Computed values

Formula	Case	Method	Remark	Average phonon-defect scattering rate at 2 THz due to the mass difference only [ns⁻¹]	Average phonon-defect scattering rate at 3 THz due to the mass difference only [ns⁻¹]	Average phonon-defect scattering rate at 4 THz due to the mass difference only [ns⁻¹]	Average phonon-defect scattering rate at 6 THz due to the mass difference only [ns⁻¹]	Average phonon-defect scattering rate at 8 THz due to the mass difference only [ns⁻¹]	Average phonon-defect scattering rate at 12 THz due to the mass difference only [ns⁻¹]
3C-SiC	Si-site Na (Na<sub>Si</sub>), neutral, 3 unpaired electrons, 1e20 defects/cm³	PBEsol (partly with r²SCAN force constants) + T-matrix and Boltzmann transport	the same calculation in r2SCAN missed its lab check; leaves out scattering by the defect's spin or reorientation; the change in the bonds probably reaches beyond the atoms calculated; from a small supercell, whose images affect the defect strongly	0.0025	0.013	0.047	0.31	1.7	7.7